Simulation summary

* surface reaction MoCl5* + SiI3* → MoCl4* + SiClI3* on the mixed Mo/Si-terminated (110) surface of tetragonal MoSi2: r2SCAN+rVV10//rev-vdW-DF2 (remark: this method puts whole depositions too far uphill) reaction energy (each species adsorbed separately) -0.04 eV
* amorphous SiO2 with 4.1 OH per nm², reaction O-H* + O-Ni(C5H5)* → (O)2Ni* + CpH (later ligand exchange; following O-H* + NiCp2 → O-Ni(C5H5)* + CpH; the grafted Ni is bonded to one O and one OH of the surface), 1.45 nm² cell: RPBE//r2SCAN+rVV10 (remark: not checked against measurements; one patch of a glass that a learned potential made) reaction energy (to the separated products) 0.90 eV, reaction energy (to the adsorbed products, before desorption) 0.84 eV, desorption energy of the gaseous product 0.06 eV
* clean anatase (101) face of TiO2, reaction SiH2Cl2 → SiH2Cl* + Cl* (dissociative adsorption), slab area 1.16 nm² per cell: r2SCAN+rVV10 (remark: not checked against measurements; other bonds change too) reaction energy (from the separated reactants to the product) -1.41 eV
* hydrogenated amorphous silicon (a-Si:H) containing 10% hydrogen (H12Si108 supercell), reaction Si-H + H2S → Si-SH + H2 of one molecule with one Si-H bond, one 1.49 Å target bond screened for a low TS, attacked Si coordinated by 1 H and 3 Si, leaving H coordinated by 1 Si: rev-vdW-DF2 on r2SCAN+rVV10 geometries (remark: the same calculation in r2SCAN+rVV10 missed its lab check on reaction energies; a learned potential made the glass; some cells of the glass have a lower form) reaction energy (from the free gas and the empty glass, with the by-product removed to the gas, negative if favourable) -0.52 eV
* CH2CH(CH2)O* → CH2CH(CH)O* + H* on Rh(100): r2SCAN+rVV10//rev-vdW-DF2 (remark: not checked against measurements) reaction energy (each species adsorbed separately) 0.04 eV
* the reaction Ni(tmeda)(C2H5)Cl* → Ni(tmeda)Cl* + C2H5* on Al-terminated NiAl(100), tmeda: tetramethylethylenediamine: r2SCAN+rVV10//rev-vdW-DF2 (remark: this method puts whole depositions too far uphill; a bond is so stretched that an adsorbate may be little more than its pieces; a pose with a barely broken bond is lower) reaction energy (each species adsorbed separately) -2.70 eV
* CH2C* → CHC* + H* on Al/Cu-terminated θ-CuAl2(101): rev-vdW-DF2 (remark: not checked against measurements; the surface itself rearranges) reaction energy (each species adsorbed separately) 0.36 eV
* Hf2Si2O5N2 in non-crystalline form, reaction Si-O + HCl → Si-Cl + H-O of one molecule with one Si-O bond, for cleavage of one typical Si–O bond of length 1.62 Å, Si center bound to 4 O, departing O bound to 1 Si and 2 Hf, angles at O of 125° and 126° to the bond: r2SCAN on r2SCAN+rVV10 geometries (remark: the same calculation in r2SCAN+rVV10 missed its lab check on reaction energies; a learned potential made the glass; other bonds change too; the search is unsure in glasses with a metal; the molecule falls apart with no barrier; the attacked bond doesn't fully break) reaction energy (from the free gas and the empty glass, negative if favourable) 2.95 eV
* p-OSG (SiCOH) with 2 CH3 per 3 Si (cell composition Si27C18O45H54), reaction Si-O + H2S → Si-SH + H-O of one molecule with one Si-O bond, scission of a representative 1.62 Å bond, with 3 O and 1 C around the attacked silicon and 2 Si subtending 141° at the leaving oxygen: rev-vdW-DF2 on r2SCAN+rVV10 geometries (remark: the same calculation in r2SCAN+rVV10 missed its lab check on reaction energies; the glass is a bond-switching model) reaction energy (from the free gas and the empty glass, negative if favourable) 0.71 eV
* rearrangement of adsorbed Ta(NH3)F5 to adsorbed Ta(NH2)(HF)F4 on the N-terminated (10-11) surface of ε-TaN: r2SCAN+rVV10//rev-vdW-DF2 (remark: this method puts whole depositions too far uphill) reaction energy (each species adsorbed separately) 1.01 eV
* the reaction SiHCl3* → SiHCl2* + Cl* on Si-terminated CoSi2(111) precovered with 5.4 Co per nm², 1.12 nm² cell: optB88-vdW//rev-vdW-DF2 (remark: not checked against measurements; it may split as it lands) reaction energy (each species adsorbed separately) -1.37 eV
* surface step Al(Me-amd)* → Al* + Me-amd* on the mixed Al/Ru-terminated RuAl(110) surface, Me-amd: N,N'-dimethylacetamidinate: r2SCAN+rVV10//rev-vdW-DF2 (remark: this method puts whole depositions too far uphill; the slab's lower magnetic state isn't used) reaction energy (each species adsorbed separately) 0.32 eV